DFT results

tetragonal CuMg2AlSe4 in I-42m, tetragonal, copper-on-magnesium antisite (CuMg) / DD-RSH-CAM / transition level ε(0/1+) measured from the VBM 1.02 eV / donor ionization energy (0/1+) 2.67 eV / acceptor ionization energy (1-/0) 2.03 eV / transition level ε(1-/0) measured down from the CBM 1.66 eV